- W-doped Σ5 (210)[001] symmetric tilt grain boundary in bcc Mo, on Mo sites, solute coverage 1.13 atoms/nm²: PBEsol + Landauer transport (remark: the same calculation in r2SCAN missed its lab check on pure metals' clean boundaries; the solute hardly binds there; the solute's site lies off the boundary plane; may not be converged) specific resistance added to the clean boundary's 0.004 fΩ m², specific resistance 0.912 fΩ m², mean electron reflection probability 53.3 %, Landauer conductance per area 0.5846 ×10¹⁵ S/m²
- free-standing puckered SnS ML with Ga at one Sn site: r2SCAN+rVV10 with spin–orbit coupling (remark: such values missed their lab check) transition level above valence band (+1/-1) 0.99 eV, transition level below conduction band (+1/-1) 0.80 eV, transition level relative to the vacuum level (+1/-1) -3.98 eV
- zinc-blende GaAs (space group F-43m), As on Ga's site, net spin 0 μB at charge +2 and 1 μB at charge +1: HISS (remark: from an extrapolated curve; such barriers missed their lab check, and real ones can be far lower) classical capture barrier from the configuration-coordinate curves (electron capture at charge +2) 1.07 eV
- non-crystalline SiCN hydrogenated to 21 at.% H (cell formula Si46N32C26H28), one Kr atom: r2SCAN on r2SCAN+rVV10 geometries (remark: not checked against measurements; the glass is a bond-switching model) barrier to permeation (highest point of the easiest path through the glass, relative to the free gas, median over 5 cells) 3.79 eV
- InGaZnO4 (R3m) with Ta on 25% of the Zn sites (3.1×10²¹ cm⁻³), crystal with Ga and Zn in separate layers, periodic array of neutral dopants, at the undoped r2SCAN lattice, site symmetry m, no spin-orbit coupling: LAK on r2SCAN geometries (remark: not checked against measurements; another form is close in energy, and other methods may prefer it) magnetic moment per dopant 1.28 μB, magnetic moment on Ta 0.83 μB, magnetic moment on Ta's neighbors 0.04 μB
- (100) face of MgO with no adsorbed species, recoil ejection of O from the surface, kick 25° from the outward normal at a random open azimuth to the O atom, which has 5 O-Mg bonds to the surface and is outermost, 1.41 nm² cell at 0 K: DFT (r2SCAN) mean length of its O-Mg bonds to the surface (before the kick) 2.10 Å, Bader charge of the kicked O (before the kick) -1.67 e, mean Bader charge of the Mg bonded to it (before the kick) 1.67 e
- bare Ru(0001), reaction RuCp2 → C10H9Ru* + H* (by C-H scission; RuCp2 = bis(cyclopentadienyl)ruthenium) at a full inhibitor layer of acetic acid (bound by AcOH → C2H3O2* + ½ H2; 7.6 per nm²), 1.57 nm² cell, gas at 10 Pa: transition-state theory on rev-vdW-DF2//r2SCAN+rVV10 (remark: not checked against measurements; from a constrained structure, not a true saddle; the final products' energy is unknown; the inhibitors move aside, over an unknown barrier; with estimated vibrations) log10 of the net rate per site in s⁻¹, ignoring competing reactions (150 °C) -72.7, log10 of the net rate per site in s⁻¹, ignoring competing reactions (250 °C) -58.9, log10 of the net rate per site in s⁻¹, ignoring competing reactions (350 °C) -49.5
- a-HfO2 with OH coverage of 6.7 nm⁻², C atom (in C3H7Cl2Si; bonded to 3 H and C) of reacted Si(nPr)Cl3 (split into C3H7Cl2Si (on O) and Cl (on Hf)), areal coverage of 0.84 per square nanometer: r2SCAN+rVV10 (remark: one small patch, and a learned potential made the glass; other products may be lower) bond length C-H 1.09 Å, bond length C-C 1.52 Å, height above the adsorbate-free surface's top heavy atom 5.5 Å
- SiC (polytype 4H, P63mc) with 3.8×10²⁰ cm⁻³ of Al impurities at 0.781% occupancy of the Si sublattice, periodically repeated neutral dopants, h site coordinated by 4 C, r2SCAN lattice constants of the pristine host, site symmetry 3m, no SOC: TASK on r2SCAN geometries (remark: the same calculation in HSE06 missed its lab check; another form is close in energy, and other methods may prefer it) calculated change in the band gap (undoped host with as many holes in jellium) 0.010 eV, optical effective mass (undoped host with as many holes in jellium) 1.14 m_e, unscreened plasma energy (undoped host with as many holes in jellium) 0.677 eV
- clean C54 TiSi2(001) surface, surface Ti atom (bonded to 6 Si, and to O and C of the adsorbate; 0.1 Å above the adsorbate-free surface's top heavy atom) beside intact adsorbed CO, areal coverage of 0.64 per square nanometer: r2SCAN ΔSCF on r2SCAN+rVV10 geometries (remark: its lab check passed, but had no case like this; the thin slab distorts; the surface is metastable, as it has a lower form; its calibration, in a metal, may not carry over) core-level Ti 2p3/2 binding energy (from the Fermi level, calibrated to one measured line) 454.10 eV
- W self-diffusion along the Σ3 (110) twist grain boundary in bcc W: DFT-PBEsol (remark: the same calculation in r2SCAN missed its lab check) formation energy of the W vacancy 3.06 eV, formation energy of the W self-interstitial 8.66 eV
- monoclinic ZrO2(010) between TiN(001) electrodes with 5.5 more O per nm², O atom (bonded to 1 H at 0.97 Å, 1 Ti at 2.06 Å and 1 Zr at 2.12 Å; bonded to the added H; 1.9 Å into the monoclinic ZrO2(010) from the electrode's outer plane) at interstitial H (2.0 Å into the monoclinic ZrO2(010) from the electrode's outer plane) in a stack: r2SCAN ΔSCF (remark: atoms' shifts narrowly missed their lab check; one small model of the interface) core-level O 1s binding-energy shift (relative to the same atom without the defect) 1.93 eV
- gaseous SiBr(OMe), name: bromo(methoxo)silicon: binary-encounter-Bethe (BEB) theory on Hartree-Fock orbitals with an ωB97M-V threshold (remark: not checked against measurements) peak total electron-impact ionization cross section 11.2 Å², electron energy at the peak of the ionization cross section 68 eV
- amorphous 1:1:4 indium-gallium-zinc oxide, Zn atom (bonded to 4 O at 1.91 to 2.23 Å), quenched sample no. 4, free of defects: HSE06 on r2SCAN geometries (remark: such values missed their lab check; a learned potential made the glass) quadrupole coupling C_Q of ⁶⁷Zn 30.4 MHz
- Al,Ce-codoped polar orthorhombic (Pca2_1) ZrO2 with Al on 6.25% and Ce on 3.12% of the cation sites and compensating vacancies on 1.56% of the O sites, no applied stress, Zr29Al2CeO63 quasirandom supercell (one configuration), homogeneous reversal via polar-spacer layer interchange: DFT (LDA) (remark: the same calculation in r2SCAN+rVV10 missed its lab check; real films switch at far lower fields) intrinsic coercive field from the path's steepest slope (forward) 7.9 MV/cm, intrinsic coercive field from the path's steepest slope (backward) 6.1 MV/cm
- amorphous Al2O3, reaction Al-O + H2O → Al-OH + H-O of one molecule with one Al-O bond, at one 1.95 Å bond picked as typical, with the attacked Al bonded to 5 O, and the leaving O to 3 Al at angles of 98° and 121° to the bond: rev-vdW-DF2 on r2SCAN+rVV10 geometries (remark: barely checked against measurements; a learned potential made the glass; other bonds change too; probably about 0.2 eV too low, to judge by coupled cluster on molecules; the search is unsure in glasses with a metal; includes a lasting rearrangement of the glass) transition-state energy (relative to the free gas and the empty glass) 2.48 eV
- amorphous InGaZnO4 of low density (5.53 g/cm³), O atom (bonded to 3 In and 1 Ga; 2.69 Å from the defect) at interstitial H (charge -1; as H on metal; nearest metals Zn at 1.6 Å, Ga at 2.0 Å, Zn at 3.0 Å, Zn at 3.1 Å and In at 3.2 Å): DFT (r2SCAN) (remark: such values missed their lab check; a learned potential made the glass; usually not the lowest form at this charge) quadrupole coupling C_Q of ¹⁷O -2.99 MHz, field-gradient asymmetry η 0.18
- HN(CH3)2/MoSi2(110) (tetragonal phase, Mo/Si-terminated): optB88-vdW//rev-vdW-DF2 (remark: the same calculation in rev-vdW-DF2 missed its lab check on binding energies) harmonic free energy of adsorption at 10 Pa (200 °C) -0.08 eV, harmonic free energy of adsorption at 10 Pa (300 °C) 0.18 eV, harmonic free energy of adsorption at 10 Pa (400 °C) 0.43 eV
- non-crystalline SiCN hydrogenated to 39 at.% H (cell formula Si36N22C28H54), reaction Si-H + H2 → Si-H + H2 of one molecule with one Si-H bond, at a representative 1.49 Å Si–H bond, with the attacked Si coordinated by 1 H, 1 N and 2 C, and the leaving H by 1 Si: r2SCAN+rVV10 (remark: this method missed its lab check on reaction energies; the glass is a bond-switching model; an exchange, so it measures only a rearrangement of the glass) reaction energy (from the free gas and the empty glass, with the by-product removed to the gas, negative if favourable) 0.00 eV
- Al,Y-codoped polar orthorhombic (Pca2_1) Hf0.5Zr0.5O2 with Al on 3.12% and Y on 3.12% of the cation sites and compensating vacancies on 1.56% of the O sites, zero pressure, one Hf15Zr15AlYO63 SQS: DFT-PBEsol (remark: not checked against measurements) mean optical permittivity 5.20
- bond-breaking step that turns adsorbed TiH(NH2)Cl into adsorbed Ti(NH2)Cl plus hydrogen adatom on N/Ti-terminated TiN(100): harmonic transition-state theory on rev-vdW-DF2 (remark: this method missed its lab check on barriers) log10 of the forward rate constant in s⁻¹ (200 °C) 0.6, log10 of the forward rate constant in s⁻¹ (300 °C) 2.8, log10 of the forward rate constant in s⁻¹ (400 °C) 4.4, log10 of the backward rate constant in s⁻¹ (300 °C, per site at unit coverages) 10.1
- Si0.5Ge0.5(100), with OH on each dimer's Si and H on its Ge, on alternate sides of the row, after replacing 3.3 OH per nm² by Cl, 1.23 nm² slab cell: HSE06//r2SCAN+rVV10 (remark: one random arrangement of the alloy; r2SCAN+rVV10 missed its lab check on level shifts) highest occupied level of the slab's upper half (relative to vacuum) -5.93 eV, lowest unoccupied level of the slab's upper half (relative to vacuum) -4.15 eV
- Ir (space group Fm-3m), (100) slab, slab thickness 15.4 Å, 1×1 surface unit cell, geometry optimized, interplanar distance at the cut 1.92 Å, uppermost Ir atom: DFT (r2SCAN) outward displacement from the bulk site -0.08 Å, lateral displacement from the bulk site 0.00 Å, Bader charge -0.06 e, shortest Ir-Ir distance 2.642 Å
- non-crystalline Ga-Zn oxide of metal composition Ga:Zn = 1:2, O atom (bonded to 3 Zn; 3.13 Å from the defect) at interstitial H (charge -1; as H on metal; nearest metals Ga at 1.6 Å, Zn at 1.8 Å, Zn at 2.8 Å, Ga at 2.9 Å and Ga at 2.9 Å): DFT (r2SCAN) (remark: such values missed their lab check; a learned potential made the glass; usually not the lowest form at this charge) quadrupole coupling C_Q of ¹⁷O 2.82 MHz, field-gradient asymmetry η 0.20